| compound | space group | functional | result | experiment |
|---|---|---|---|---|
| NpCoPt | Imma, no. 74 | r2SCAN meta-GGA | calculated density 15.61 g/cm^3; ΔE vs. competing phases 178 meV atom⁻¹; cohesion energy 5.46 eV per atom; density of states at the Fermi level 0.96 per eV per atom | - |
| FeZn6 | Fm-3m | r2SCAN meta-GGA | calculated density 7.33 g/cm^3; ΔE vs. competing phases 31 meV atom⁻¹; cohesion energy 1.91 eV per atom; density of states at the Fermi level 0.24 per eV per atom | - |
| 1T-niobium ditelluride | - | r2SCAN+rVV10 | calculated density 7.05 g/cm^3; ΔE vs. competing phases 33 meV atom⁻¹; cohesion energy 4.40 eV per atom; density of states at the Fermi level 0.58 per eV per atom | NbTe2 (hexagonal): density 7.6 g/cm³ (298 K) |
| TlSe-type InGaSe2 | I4/mcm | r2SCAN+rVV10 | calculated density 5.61 g/cm^3; ΔE vs. competing phases 86 meV atom⁻¹; cohesion energy 3.34 eV per atom | - |
| Fe9O10 | P-1, no. 2 | r2SCAN+U | calculated density 5.55 g/cm^3; ΔE vs. competing phases 41 meV atom⁻¹ | - |
| Co3Ni13 | Amm2 | r2SCAN meta-GGA | calculated density 9.24 g/cm^3; ΔE vs. competing phases 38 meV atom⁻¹; cohesion energy 4.64 eV per atom; density of states at the Fermi level 1.31 per eV per atom | - |
| Bi12GeO20 | I23 | r2SCAN meta-GGA | calculated density 9.10 g/cm^3; cohesion energy 4.03 eV per atom | density 9.22 g/cm³ |
| FeCoB2 | Pmc2_1, no. 26 | r2SCAN meta-GGA | calculated density 7.27 g/cm^3; ΔE vs. competing phases 41 meV atom⁻¹; density of states at the Fermi level 0.32 per eV per atom | - |
| SbB3O6 | C2 | r2SCAN+rVV10 | calculated density 3.89 g/cm^3; ΔE vs. competing phases -23 meV atom⁻¹; cohesion energy 6.20 eV per atom | - |
| AcFeO3 | Pm-3m, no. 221 | r2SCAN+U | calculated density 8.71 g/cm^3; ΔE vs. competing phases 11 meV atom⁻¹ | - |
| Sc4Se3S | Cmmm, no. 65 | r2SCAN meta-GGA | calculated density 4.72 g/cm^3; ΔE vs. competing phases 36 meV atom⁻¹; density of states at the Fermi level 0.50 per eV per atom | - |
| ScTiN2 | R-3m | r2SCAN meta-GGA | calculated density 4.87 g/cm^3; ΔE vs. competing phases -1 meV atom⁻¹; cohesion energy 6.64 eV per atom | - |
| ErVO4 | I41/amd | r2SCAN meta-GGA | calculated density 6.03 g/cm^3; ΔE vs. competing phases -160 meV atom⁻¹ | - |
| DyCo3B2 | P6/mmm | r2SCAN meta-GGA | calculated density 9.38 g/cm^3; ΔE vs. competing phases 20 meV atom⁻¹; density of states at the Fermi level 0.32 per eV per atom | - |
| Ba4Ta2O9 | P6_3/m, no. 176 | r2SCAN meta-GGA | calculated density 6.59 g/cm^3; cohesion energy 6.54 eV per atom | - |
| CaBi2O6 | P-31m, no. 162 | r2SCAN meta-GGA | calculated density 6.93 g/cm^3; cohesion energy 4.08 eV per atom | - |
| HfTi3C2 | P-3m1, no. 164 | r2SCAN meta-GGA | calculated density 6.79 g/cm^3; ΔE vs. competing phases 67 meV atom⁻¹; cohesion energy 6.63 eV per atom; density of states at the Fermi level 0.65 per eV per atom | - |
| BaNiGe3 | I4mm | r2SCAN meta-GGA | calculated density 6.77 g/cm^3; ΔE vs. competing phases 41 meV atom⁻¹; cohesion energy 4.10 eV per atom; density of states at the Fermi level 0.36 per eV per atom | - |
| Sc2ReOs3 | P6_3/mmc, no. 194 | r2SCAN meta-GGA | calculated density 14.06 g/cm^3; ΔE vs. competing phases -6 meV atom⁻¹; cohesion energy 7.08 eV per atom; density of states at the Fermi level 0.95 per eV per atom | - |
| magnesium sesquicarbide | C2/m, no. 12 | r2SCAN meta-GGA | calculated density 2.59 g/cm^3; ΔE vs. competing phases 112 meV atom⁻¹; cohesion energy 5.14 eV per atom | density 2.58 g/cm³ (β, monoclinic) |
| Fe5Al6 | Immm, no. 71 | r2SCAN meta-GGA | calculated density 5.02 g/cm^3; ΔE vs. competing phases 48 meV atom⁻¹; cohesion energy 4.28 eV per atom; density of states at the Fermi level 0.40 per eV per atom | - |
| Fe3B4 | Immm, no. 71 | r2SCAN meta-GGA | calculated density 6.46 g/cm^3; ΔE vs. competing phases 72 meV atom⁻¹; cohesion energy 5.69 eV per atom; density of states at the Fermi level 0.26 per eV per atom | - |
| P3N3Br3F3 | Cmc21 | r2SCAN+rVV10 | calculated density 3.03 g/cm^3; ΔE vs. competing phases 29 meV atom⁻¹; cohesion energy 3.83 eV per atom | - |
| PbS3 | Aea2, no. 41 | r2SCAN+rVV10 | calculated density 5.14 g/cm^3; ΔE vs. competing phases 70 meV atom⁻¹; cohesion energy 3.35 eV per atom | - |